Ta2Mo8Ge3Si3 (C2); PBE; ΔE$_f$ -0.3 eV per atom
Ga$_3$P$_2$As (P3m1); PET-OMat-S (machine-learned potential); ΔE$_f$ -0.4 eV per atom
SnGeSe$_2$ (Pmc2$_1$); LDA (remark: doubtful: it includes the strain energy of another functional's geometry); ΔE$_f$ -0.3 eV per atom
Bi2Te3-type indium(III) telluride, two-dimensional (2D) nanosheet, 1-layer; SevenNet-l3i5 (machine-learned potential) (remark: doubtful: it includes the strain energy of another functional's geometry); ΔE$_f$ -0.3 eV per atom
2H-SnS2 (P-3m1); PBE+D2 (remark: doubtful: it includes the strain energy of another functional's geometry); ΔE$_f$ -0.5 eV per atom; vs experiment: formation enthalpy -154 kJ/mol (298 K)
Pt$_3$HfSe$_8$ (P2/m), two-dimensional (2D) nanosheet, 1-layer; PBE+D3(BJ); ΔE$_f$ -0.4 eV per atom
Bi$_3$Ca$_2$K$_5$ (I4/mmm); PET-OMAD-S (machine-learned potential); ΔE$_f$ -0.6 eV per atom
Pd$_4$Ir$_4$Ge$_3$Si$_5$ (Pm); PBE (remark: doubtful: it includes the strain energy of another functional's geometry); ΔE$_f$ -0.5 eV per atom